Computed values

| formula | case | functional | remark | enthalpy change from the free reactants at 298 K [kJ/mol] |
|---|---|---|---|---|
| product complex of the gas-phase abstraction Ru(Me-amd)2(CO)2 + OH → Ru(CH3NC(CH3)NCH2)(Me-amd)(CO)2 + H2O | doublet; Me-amd: N,N'-dimethylacetamidinate | PBE0-D3(BJ)//ωB97X-D3(BJ) | not checked against measurements | -161.7 |
| product-side complex on the gas-phase ligand-exchange pathway from InHF$_{2}$ + BH$_{3}$ to InH$_{2}$F + BH$_{2}$F | singlet spin state | r2SCAN-D4//ωB97X-D3(BJ) | not checked against measurements | -208.0 |
| prereaction complex for gas-phase formation of Ir(CH$_{3}$O)$_{2}$F$_{4}$ and HF from Ir(CH$_{3}$O)F$_{5}$ and CH$_{3}$OH by protonolysis | quartet state | r2SCAN-D4//ωB97X-D3(BJ) | not checked against measurements; strong spin-orbit coupling is left out | 17.9 |
| prereaction complex for gas-phase formation of Sn(OH)$_{2}$Cl$_{2}$ and HCl from Sn(OH)Cl$_{3}$ and H$_{2}$O by protonolysis | singlet spin state | PBE0-D3(BJ)//ωB97X-D3(BJ) | not checked against measurements | -40.4 |
| product complex of the gas-phase ligand exchange Nb((CH3)3CN)(N(CH3)2)3 + SiH(CH3)3 → NbH((CH3)3CN)(N(CH3)2)2 + Si(CH3)3(N(CH3)2) | singlet spin state | r2SCAN-D4//ωB97X-D3(BJ) | not checked against measurements | 8.0 |
| post-reaction complex of the gas-phase silylation Sn(N(CH$_{3}$)$_{2}$)4 + SiH$_{4}$ → Sn(N(CH$_{3}$)$_{2}$)3(SiH$_{3}$) + HN(CH$_{3}$)$_{2}$ | singlet spin state | PW6B95-D3(BJ)//ωB97X-D3(BJ) | not checked against measurements | -58.4 |
| encounter complex of MoCl$_{4}$ and SiHCl preceding the gas-phase insertion that yields Mo(SiHCl$_{2}$)Cl$_{3}$ | spin triplet | r2SCAN-D4//ωB97X-D3(BJ) | not checked against measurements | -91.2 |
| the reactant complex of the gas-phase ligand exchange Nb(CH3)2Cl3 + Al(CH3)3 → Nb(CH3)3Cl2 + Al(CH3)2Cl | singlet | PW6B95-D3(BJ)//ωB97X-D3(BJ) | not checked against measurements | -33.8 |
| prereaction complex for gas-phase formation of Rh(NH$_{2}$)$_{3}$F$_{3}$ and HF from Rh(NH$_{2}$)$_{2}$F$_{4}$ and NH$_{3}$ by protonolysis | quartet state | PBE0-D3(BJ)//ωB97X-D3(BJ) | not checked against measurements | -25.7 |
| the reactant complex of the gas-phase insertion ScCp2Cl + SiH2 → Sc(SiH2Cl)Cp2 | singlet | ωB97M-V//ωB97X-D3(BJ) | not checked against measurements | -102.1 |
| reactant complex of the gas-phase abstraction TiCpCl3 + GeH3 → TiCpCl2 + GeH3Cl | multiplicity = 2 | PW6B95-D3(BJ)//ωB97X-D3(BJ) | not checked against measurements | -10.2 |
| reactant complex (RC) of the silylation SnCl$_{2}$(g) + SiH$_{2}$Cl$_{2}$(g) → Sn(SiHCl$_{2}$)Cl(g) + HCl(g) | singlet spin state | ωB97M-V//ωB97X-D3(BJ) | not checked against measurements | -28.5 |
| product-complex minimum on the gas-phase potential energy surface for the protolysis SiF$_{4}$ + CH$_{3}$C(O)OH → SiF$_{3}$OC(CH$_{3}$)(O) + HF | singlet spin state | PBE0-D3(BJ)//ωB97X-D3(BJ) | not checked against measurements | 17.7 |
| complex formed between MoOCl$_{4}$ and SiH$_{3}$OSiOSiH$_{3}$ prior to their gas-phase reaction to MoO(SiCl(OSiH$_{3}$)$_{2}$)Cl$_{3}$ | singlet; second reactant: a molecular model of a twofold Si, which is a silylene; surface modeled: silica | PBE0-D3(BJ)//ωB97X-D3(BJ) | not checked against measurements | -59.4 |
| reactant complex of the gas-phase oxidative addition Rh(EtCp) + HI → RhH(EtCp)I | spin triplet | r2SCAN-D4//ωB97X-D3(BJ) | not checked against measurements | -98.6 |
| the reactant complex of the gas-phase protolysis Ir(hfac)(CO)2 + HCOOH → Ir(HCOO)(CO)2 + Hhfac | singlet; Hhfac: hexafluoroacetylacetone (enol), hfac: hexafluoroacetylacetonate | PW6B95-D3(BJ)//ωB97X-D3(BJ) | not checked against measurements | 6.9 |
| the reactant complex of the gas-phase ligand exchange Sc(CH3)2Cl + Al(CH3)3 → Sc(CH3)3 + Al(CH3)2Cl | singlet | PW6B95-D3(BJ)//ωB97X-D3(BJ) | not checked against measurements | -173.9 |
| prereaction complex for gas-phase formation of Al(CH$_{3}$)$_{2}$(PH$_{2}$) and H$_{2}$ from AlH(CH$_{3}$)$_{2}$ and PH$_{3}$ by protonolysis | singlet spin state | PBE0-D3(BJ)//ωB97X-D3(BJ) | not checked against measurements | -53.2 |
| pre-reaction complex of the gas-phase oxidative addition Ru(CH$_{2}$CHCH$_{2}$)$_{2}$ + HI → RuH(CH$_{2}$CHCH$_{2}$)$_{2}$I | singlet spin state | PBE0-D3(BJ)//ωB97X-D3(BJ) | not checked against measurements | -64.7 |
| prereaction complex for gas-phase formation of Sc(OOH)Br$_{2}$ and HBr from ScBr$_{3}$ and H$_{2}$O$_{2}$ by protonolysis | singlet spin state | PW6B95-D3(BJ)//ωB97X-D3(BJ) | not checked against measurements | -109.4 |
| reactant complex of the gas-phase abstraction MoO2(acac)2 + OH → MoO2(CH3C(O)CHC(CH2)O)(acac) + H2O | doublet; acac: acetylacetonate | PW6B95-D3(BJ)//ωB97X-D3(BJ) | not checked against measurements | -38.1 |
| the product complex of the gas-phase abstraction Zn(C2H5)2 + NH2 → Zn(C2H4)(C2H5) + NH3 | doublet | r2SCAN-D4//ωB97X-D3(BJ) | not checked against measurements | -104.9 |
| an intermediate of the gas-phase ligand exchange Rh(CH2CHCH2)3 + Al(N(CH3)2)3 → Rh(CH2CHCH2)2(N(CH3)2) + Al(CH2CHCH2)(N(CH3)2)2 | singlet, with both the old and the new bonds | r2SCAN-D4//ωB97X-D3(BJ) | not checked against measurements | -33.4 |
| the reactant complex of the gas-phase protolysis TiI4 + CH3C(O)OH → Ti(CH3C(O)O)I3 + HI | singlet | ωB97M-V//ωB97X-D3(BJ) | not checked against measurements | -44.5 |
| product-side complex on the gas-phase ligand-exchange pathway from NbCl$_{5}$ + Ga(CH$_{3}$)$_{3}$ to Nb(CH$_{3}$)Cl$_{4}$ + Ga(CH$_{3}$)$_{2}$Cl | singlet spin state | r2SCAN-D4//ωB97X-D3(BJ) | not checked against measurements | -80.1 |
| the reactant complex of the gas-phase ligand exchange BH2Br + AlH3 → BH3 + AlH2Br | singlet | ωB97M-V//ωB97X-D3(BJ) | not checked against measurements | -123.7 |
| initial complex of WHBr$_{4}$ with BH$_{3}$ on the gas-phase ligand-exchange pathway to WH$_{2}$Br$_{3}$ + BH$_{2}$Br | multiplicity = 2 | r2SCAN-D4//ωB97X-D3(BJ) (ωB97X-V for some structures) | not checked against measurements; strong spin-orbit coupling is left out | -114.4 |
| initial complex of GaH$_{2}$(CH$_{3}$) with AlH$_{3}$ on the gas-phase ligand-exchange pathway to GaH$_{3}$ + AlH$_{2}$(CH$_{3}$) | singlet spin state | PW6B95-D3(BJ)//ωB97X-D3(BJ) | not checked against measurements | -130.1 |
| reactant complex of the gas-phase oxidative addition Ir(MeCp) + H2S → IrH(MeCp)(SH) | spin triplet | PW6B95-D3(BJ)//ωB97X-D3(BJ) | not checked against measurements; strong spin-orbit coupling is left out | -160.4 |
| complex formed between Al(CH$_{3}$)$_{2}$Cl and NH$_{2}$ prior to the gas-phase abstraction yielding Al(CH$_{2}$)(CH$_{3}$)Cl and NH$_{3}$ | multiplicity = 2 | PBE0-D3(BJ)//ωB97X-D3(BJ) | not checked against measurements | -130.1 |
| initial complex of PtHF$_{5}$ with AlH$_{3}$ on the gas-phase ligand-exchange pathway to PtH$_{2}$F$_{4}$ + AlH$_{2}$F | spin triplet | PBE0-D3(BJ)//ωB97X-D3(BJ) | not checked against measurements; a species has a lower, rearranged form; strong spin-orbit coupling is left out | -392.4 |
| reactant complex of the gas-phase oxidative addition Rh(Me-amd)(CO)2 + SiH2Cl2 → Rh(Me-amd)(SiH2Cl)Cl(CO)2 | singlet; Me-amd: N,N'-dimethylacetamidinate | r2SCAN-D4//ωB97X-D3(BJ) | not checked against measurements | -22.9 |